First-principles data

| Crystal | Symmetry | Theory | Surface energy [J/m2] |
|---|---|---|---|
| V2Mg2O7(31-1) slab | No. 12 | r²SCAN | 0.72 |